Q: What does DFT (PBEsol) give for WTiSi2C4 [#156] (P3m1 order with 10% unlike pairs)?
A: The ΔEf is 0.04 eV per atom.

Task: estimate the rev-vdW-DF2 result for Ti5S6Te4 [#156] (on the lattice of Hf5S6Te4).
Answer: calculated band gap Eg 0.00 eV

Task: estimate the r2SCAN+rVV10 result for Mn4ZrFe5 [#123] (at 6 GPa).
Answer: V/N 12.1 Å³/atom

Task: estimate the rVV10 result for C10H6Tl2F4N4 [#12] (at 2 GPa) (remark: without LO-TO splitting).
Answer: highest Γ-point phonon frequency 3203 1/cm

Q: What does DFT (PBEsol) give for LuGeNO2 [#74]?
A: The ΔEf is -1.86 eV per atom.

Q: What does vdW-DF2 give for LaMo2SiGeC [#99]?
A: The mean density of states in a window of roughly ±0.2 eV centred on EF is 0.547 states/eV per atom.

Task: estimate the PBEsol+D3 result for AlGeTe3 [#162].
Answer: electron band mass 0.10 m₀

Q: What does hybrid DFT (HSE06) give for Ge3PbC6 [#160] (remark: doubtful: it includes the strain energy of another functional's geometry)?
A: The ΔEf is 0.92 eV per atom.

Task: estimate the DFT (r2SCAN) result for Ta4ReWMnCu [#25].
Answer: ΔEf -0.12 eV per atom

Task: estimate the DFT-LDA result for IrNi6Cu [#123].
Answer: mean density of states in a window of roughly ±0.2 eV centred on EF 1.713 states/eV per atom, near-EF spin polarization -15.99 % and largest local magnetic moment (spin contribution) 0.333 μ_B

Q: What does mBJ give for C2H8Cl2N4O2Zn [#2]?
A: The calculated direct gap Eg,dir is 7.364 eV.

Q: What does hybrid DFT (HSE06) give for WTa2S2Se2Te2 [P3m1]?
A: The calculated band gap Eg is 0.00 eV.